Computed values

## hexagonal Hf$_3$O [P6$_3$22]
PBEsol results
cell volume per atom: 16.6 Å³ per atom

## rhombohedral ZnIn$_2$MnO$_6$ [R3], Pb replacing In (site 1 of 2), 1 in 8
GW (G₀W₀@HSE06) results
remark: doubtful
calculated width of the largest electronic gap close to E$_F$: 1.730 eV

## orthorhombic CoNi$_3$Al$_4$ [Pmmm], Au replacing Ni (site 2 of 2), 1 in 12
r2SCAN results
lattice parameter b: 4.064 Å
length of lattice vector c: 8.145 Å
mean dopant-site bond length (CN = 8): 2.601 Å

## monoclinic Pb$_5$SSe$_2$Te$_2$ [C2/m], (0 1 0) face, 8.8 Å film
PBEsol results
E$_{vac}$ − E$_{CBM}$: 3.78 eV

## tetragonal MoRhPt [I4mm]
r²SCAN+SOC results
cell volume per atom: 14.7 Å³ per atom

## tetragonal Ir$_4$RhAl$_5$ [P4/mmm], (1 1 0) face, 6.3 Å film
r2SCAN results
remark: doubtful
density of states N(E) averaged over approximately E$_F$ ± 0.2 eV: 0.442 states/eV per atom

## Ba2MgAu6Al, (11-20) film, about 10 Å thick (on the ordered crystal's own axes)
r2SCAN results
density of states N(E) averaged over approximately E$_F$ ± 0.2 eV: 0.378 states/eV per atom

## cubic K$_2$TiRuO$_6$ [Fm$\bar{3}$m]
PBEsol+DMFT results
largest long-lived d-shell local moment in the paramagnetic state: 0.764 Bohr magnetons
largest instantaneous d-shell magnetic moment: 1.840 Bohr magnetons

## triclinic Re$_2$SSe$_3$ [P$\bar{1}$], sheet, 3 layers
HSE06+D3 results
cleaving energy: 0.34 J m⁻²

## BaAg2Sb2 [P4/nmm], (110) surface, 7.2 Å film
r2SCAN results
work function φ: 4.09 eV

## Nb2Co2In [P4/mbm]
PET-OMat-S (machine-learned potential) results
C$_{44}$: 77.89 GPa
Poisson's ratio (Hill): 0.334
polycrystalline longitudinal elastic wave velocity v$_l$: 5.359 km s⁻¹
polycrystalline transverse sound velocity: 2.676 km s⁻¹
θ$_D$ from the mean sound velocity: 357.9 K

## Sr2Zr3O8 [C2/m], (110) surface, 16.9 Å film
BEEF-vdW results
calculated band gap E$_g$: 3.62 eV

## monoclinic Rb$_2$CdZn$_2$S$_4$ [C2/m]
PBEsol results
remark: without LO-TO splitting
highest optical phonon frequency at Γ: 306 1/cm

## gamma-Nb$_5$Si$_3$, K replacing Nb (8-fold site), 1 in 20
r²SCAN+SOC results
density of states N(E) averaged over approximately E$_F$ ± 0.4 eV: 0.642 states/eV per atom

## rhombohedral Mo$_3$Te$_4$ [R$\bar{3}$]
M06-2X results
calculated width of the largest electronic gap close to E$_F$: 1.466 eV
lab value: band gap 0 eV (hR15, a metal, no gap)

## purple plague (AuAl2) [Fm-3m], (311) surface, 9.1 Å film
r2SCAN results
surface energy per unit area: 1.64 J m⁻²

## orthorhombic YRhAuAg [Pmmm], neutral antisite Ag on the Rh sublattice, 32-atom cell
PBEsol results
density of states N(E) averaged over approximately E$_F$ ± 0.4 eV: 0.419 states/eV per atom

## tetragonal ScPtAg [P4/nmm]
r2SCAN results
unit cell dimension a: 3.506 Å
length of lattice vector c: 8.782 Å

## orthorhombic CrCoB [Fmmm]
HSE06 results
density of states N(E) averaged over approximately E$_F$ ± 0.4 eV: 0.332 states/eV per atom
spin polarization near the Fermi level: -15.90 %
max. atomic spin moment m$_s$: 1.783 Bohr magnetons

## tetragonal Y$_4$HfN$_5$ [I4/m], (1 1 0) face, 16.0 Å film
r2SCAN results
density of states N(E) averaged over approximately E$_F$ ± 0.2 eV: 0.235 states/eV per atom

## tetragonal Pd$_8$In [I4/mmm]
LAK results
remark: doubtful: it includes the strain energy of another functional's geometry
formation energy from the elements: -0.18 eV per atom

## trigonal RbNaTeBr$_6$ [P312], (11$\bar{2}$0) face, 11.0 Å film
PBEsol results
IP: 5.97 eV

## monoclinic Mg$_2$Zn$_3$SSe$_4$ [Cm], (0 1 0) face, 6.0 Å film
HSE06 results
calculated min. direct gap: 3.320 eV

## zincblende AlAs, neutral missing Al atom, 54-atom cell, As-rich
PBEsol results
remark: doubtful
formation enthalpy: 3.05 eV

## orthorhombic NaLi$_3$S$_4$ [C222]
r2SCAN results
direction-averaged hole mass m$_h$ (harmonic mean): 0.847 mₑ
highest Gamma-point phonon wavenumber of the calculated cell: 514.8 1/cm

## hexagonal Hf$_5$In [P$\bar{6}$2m]
PBEsol results
cell volume per atom: 21.4 Å³ per atom

## orthorhombic La$_5$Pd$_2$Al [Fmmm], Zn replacing Al, 1 in 4
PBEsol results
density of states N(E) averaged over approximately E$_F$ ± 0.4 eV: 1.158 states/eV per atom

## monoclinic LiZnCl$_3$ [C2/m], neutral missing Zn atom, 30-atom cell
r²SCAN+D3(BJ) results
mean outward displacement of first-shell atoms from the defect site: -0.303 Å
greatest distance moved by any host atom: 1.448 Å

## TaSn3S2Se6 [P2/m]
r²SCAN+D3(BJ) results
avg. interlayer spacing: 6.122 Å

## monoclinic Cu$_4$Mg$_2$TiSnS$_2$Te$_6$ [Cm]
GAM results
electron band mass: 0.62 mₑ

## rhombohedral LaSc$_3$O$_6$ [R3]
optB86b-vdW results
calculated width of the largest electronic gap close to E$_F$: 4.275 eV
calculated gap between the highest occupied and lowest unoccupied levels: 4.275 eV

## tetragonal CaCu$_4$Zn$_4$ [I4/m]
r2SCAN results
cell volume per atom: 16.2 Å³ per atom